Zr2TiC2 in C2/m, no. 12, (1 3 1) surface
functional: r2SCAN
surface energy: 1.9 J/m2

Ag2HgGeSe3S in P1, no. 1
functional: r²SCAN+rVV10
shear modulus: 14 GPa
Young's modulus: 37 GPa

Sr2ZnN2 in I4/mmm, no. 139
functional: r2SCAN
formation energy: -0.7 eV/atom

Ba3La4O9 in R3
functional: derived from the RPA on the volume (on r²SCAN's orbitals)
density by the RPA: 5.86 g/cm³

MnC4N4H20Te2 in P-1, no. 2
functional: derived from the RPA on the spins' coupling (on r²SCAN+U's orbitals)
remark: too small to rank the orders
lead of the best antiparallel order over parallel spins by the RPA: 1 meV per magnetic atom

ZrVO4 in P2/c, double counting: following, bands: r2scan, kelvin: 1200
functional: r²SCAN+DMFT at 1200 K
magnetic ions' share of the states at the poorer edge of the gap by DMFT, taken as 0 if there is no gap or a wide band sets it: 82 %

LiCuF2 in R-3m, no. 166
functional: HSE06
theoretical band gap: 3.6 eV

FeGa3 in P42/mnm
functional: r2SCAN
magnetic moment: 0.0 μB/atom

ScMn2Ga5 in I4/mmm, no. 139
functional: r2SCAN
bulk modulus: 88 GPa

In3CrO6 in R-3, no. 148
functional: HSE06
theoretical least direct gap: 3.03 eV

Zn2Cr3O8 in P63mc, no. 186
functional: HSE06
formation energy: -1.8 eV/atom

Sc2Zn in Cmcm, no. 63, (0 2 1) surface
functional: r2SCAN
work function: 3.2 eV